Simulation summary

| Crystal | Symmetry | Case | Method | Result |
|---|---|---|---|---|
| SrZnAs2 | Imm2 | - | r2SCAN+rVV10 | formation energy from the elements -0.85 eV atom⁻¹ |
| As<sub>2</sub>O<sub>3</sub> | Pc, no. 7 | - | r2SCAN meta-GGA | ion-clamped dielectric constant (r²SCAN) 3.62 |
| Tl2CaSe2 | R-3m | - | r2SCAN+rVV10 | avg. intralayer hole eff. mass 0.47 m_e |
| K<sub>2</sub>(NO<sub>3</sub>)(N<sub>3</sub>) | Amm2, no. 38 | - | HSE06 hybrid DFT | computed energy band gap 2.98 eV |
| Ni2BeH2 | I4/mmm | - | r2SCAN meta-GGA | crystal density 6.51 g/cc; E<sub>coh</sub> 3.66 eV atom⁻¹; N(E<sub>F</sub>) 0.309 per eV per atom |
| CaPdH | Cmcm | - | r2SCAN meta-GGA | total magnetic moment per atom 0.00 Bohr magnetons per atom |
| CsSiPTe | Cc | - | r2SCAN+rVV10 | crystal density 3.77 g/cc; E<sub>compound</sub> − E<sub>competing</sub> phases 126 meV atom⁻¹; E<sub>coh</sub> 3.45 eV atom⁻¹ |
| KOCN | R3m | - | B3LYP | computed direct gap E<sub>g</sub>^dir 6.22 eV; crystal density 1.63 g/cc |
| Ag2Mo2O7 | P21 | - | r2SCAN+rVV10 | crystal density 5.85 g/cc; E<sub>coh</sub> 5.07 eV atom⁻¹ |
| Li<sub>2</sub>Ag<sub>3</sub> | R-3m, no. 166 | compare: elements | BEEF-vdW | E<sub>f</sub> (BEEF-vdW) -0.130 eV atom⁻¹; standard deviation σ<sub>BEEF</sub> of the formation energy E<sub>f</sub> 0.063 eV atom⁻¹ |
| BaInSnH | P3m1 | - | r2SCAN with independent particles and G0W0's gap, at long wavelengths | static birefringence Δn (IPA) 0.775; long-wavelength refractive index (IPA) 3.78 |
| RbPt<sub>2</sub>Se<sub>3</sub> | R-3m, no. 166 | - | Boltzmann equation in r2SCAN+rVV10 | directionally averaged lattice thermal conductivity κ<sub>L</sub> at 300 K from the r2SCAN phonon BTE 2.71 W/(m·K) |
| In5As3Te3 | Pmm2 | - | HSE06 hybrid DFT | computed direct gap E<sub>g</sub>^dir 0.14 eV; crystal density 5.55 g/cc; E<sub>compound</sub> − E<sub>competing</sub> phases 5 meV atom⁻¹ |
| Be<sub>2</sub>ZrF<sub>8</sub> | P-42m, no. 111 | - | r2SCAN meta-GGA | computed energy band gap 6.63 eV |
| KMgHF<sub>2</sub> | P-3m1, no. 164 | - | r2SCAN+rVV10 | formation energy from the elements -2.53 eV atom⁻¹ |
| Sc<sub>5</sub>Tl<sub>3</sub> | I4/mcm, no. 140 | - | r2SCAN meta-GGA | v<sub>F</sub> 2.81 10⁵ m/s |